First-principles data

one-shot HSE06 on r2SCAN+rVV10 orbitals and geometries predicts that a free-standing (112) slab of tetragonal (P42/nmc) ZrO2 with 7 cation layers (indexed with a = 3.6 Å, b = 3.6 Å, c = 5.2 Å, no adsorbates) (remark: not checked against measurements) has a γ_surf (mean of both faces) of 1.54 J/m2, a total energy relative to the bulk m-phase (P21/c) of 603.9 meV per cation and an energy of the parent bulk crystal relative to the bulk monoclinic (P21/c) phase of 96.6 meV per cation. r2SCAN on r2SCAN+rVV10 geometries gives a free-standing (110) slab of monoclinic (P21/c) HfO2 with 8 cation layers (each face losing 1 O per 38 Å² and gaining 2 Cl for every O lost) (remark: not checked against measurements) a γ_surf (mean of both faces, relative to the crystal and free HCl and H2O at 0 K) of 0.73 J/m2, an energy above the monoclinic bulk (space group P21/c), with HCl and H2O referenced to the free molecules at 0 K of 215.5 meV per cation, an E(products) − E(reactants) per O replaced by 2 Cl when the clean slab reacts with HCl and liberates H2O of -2.207 eV and a magnitude of the vacuum-level step across the film of 0.00 eV. r2SCAN on r2SCAN+rVV10 geometries gives a free-standing (-111) slab of monoclinic (P21/c) Hf0.5Zr0.5O2 with 5 cation layers (alternating planes of hafnium and zirconium, uptake of 3 H2O per 44 Å² cell on each face) (remark: the same calculation in r2SCAN+rVV10 missed its lab check) a γ_surf (mean of both faces, relative to the crystal and free H2O at 0 K) of -0.14 J/m2 and a binding energy per adsorbed H2O relative to the pristine film (negative for favorable binding) of -1.224 eV.